Calculated properties

## tetragonal BiGeO4 [I41/a]
G0W0@r2SCAN results
reduction in band dispersion at E_F by G₀W₀ corrections to r²SCAN: -9 %
G0W0 occupied bandwidth (r2SCAN starting point): 8.82 eV
quasiparticle residue Z_F at the Fermi surface in G₀W₀ starting from r2SCAN: 0.56

## rhombohedral GeCl3 [R-3c]
G0W0@r2SCAN results
reduction in band dispersion at E_F by G₀W₀ corrections to r²SCAN: -20 %
G0W0 occupied bandwidth (r2SCAN starting point): 1.21 eV
quasiparticle residue Z_F at the Fermi surface in G₀W₀ starting from r2SCAN: 0.57

## orthorhombic Bi3Ba4O11 [Amm2]
G0W0@r2SCAN results
reduction in band dispersion at E_F by G₀W₀ corrections to r²SCAN: -18 %
G0W0 occupied bandwidth (r2SCAN starting point): 0.64 eV
quasiparticle residue Z_F at the Fermi surface in G₀W₀ starting from r2SCAN: 0.56

## cubic TaO2 (tantalum dioxide) [Fm-3m]
G0W0@r2SCAN results
reduction in band dispersion at E_F by G₀W₀ corrections to r²SCAN: 22 %
G0W0 occupied bandwidth (r2SCAN starting point): 0.83 eV
quasiparticle residue Z_F at the Fermi surface in G₀W₀ starting from r2SCAN: 0.48